Simulation summary

With r²SCAN+rVV10, we obtain for GaRbSe3 [P2_1/c, no. 14] an incompressibility of 15 GPa.
Calculations on Ga6YSb3Se6 [P6_3mc, no. 186] with r²SCAN+rVV10 yield an incompressibility of 45 GPa.
Calculations on CaTi2O5 [Cmcm] with DFT-r2SCAN yield an incompressibility of 149 GPa.
With r²SCAN+rVV10, we obtain for Ba2SeF2 [I4/mmm, no. 139] an incompressibility of 49 GPa.
With DFT-r2SCAN, we obtain for WTi4Sc3N8 [C2/m, no. 12] an incompressibility of 275 GPa.
With r²SCAN+rVV10, we obtain for LiSc2Te4 [R-3m] an incompressibility of 33 GPa.
Calculations on Ti2ZrScMgN5 [R3m, no. 160] with DFT-r2SCAN yield an incompressibility of 230 GPa.
Calculations on Al16Ni31Hf16Mg [I-43m, no. 217] with DFT-r2SCAN yield an incompressibility of 169 GPa.
With DFT-r2SCAN, we obtain for Pt2Pd2Ni [I4/mmm, no. 139] an incompressibility of 219 GPa.
With DFT-r2SCAN, we obtain for Y2ThO4ClF [P-3m1] an incompressibility of 59 GPa.
Calculations on CoFeTaTiAs2 [P2_1/m, no. 11] with DFT-r2SCAN yield an incompressibility of 180 GPa.
With r²SCAN+D4, we obtain for GaSe2 [P-1] an incompressibility of 22 GPa.
Calculations on Mn2GeO6 [P4_2/mnm, no. 136] with DFT-r2SCAN yield an incompressibility of 254 GPa.
Calculations on Al7Fe6 [R-3m, no. 166] with DFT-r2SCAN yield an incompressibility of 128 GPa.
With DFT-r2SCAN, we obtain for Ga4Ni8Fe2TiGe [P4/mmm, no. 123] an incompressibility of 183 GPa.
With DFT-r2SCAN, we obtain for ordered Hg0.5Cd0.25Zn0.25S [P2, no. 3] an incompressibility of 63 GPa.
With r²SCAN+rVV10, we obtain for Ba3ScRuAsO4 [P4/nmm] an incompressibility of 93 GPa.
With DFT-r2SCAN, we obtain for Pd6B [R-3, no. 148] an incompressibility of 172 GPa.
With DFT-r2SCAN, we obtain for CoTe [R3m, no. 160] an incompressibility of 58 GPa.
With DFT-r2SCAN, we obtain for TiAlGe [P4/nmm] an incompressibility of 110 GPa.
Calculations on Mn3Cd2O8 [C2/m, no. 12] with r²SCAN+U yield an incompressibility of 157 GPa.
Calculations on IrTi [P4/mmm, no. 123] with DFT-r2SCAN yield an incompressibility of 245 GPa.
With DFT-r2SCAN, we obtain for TaYC2 [Pnma, no. 62] an incompressibility of 186 GPa.
With DFT-r2SCAN, we obtain for Fe16Rb4GeAsTe14 [Cm, no. 8] an incompressibility of 21 GPa.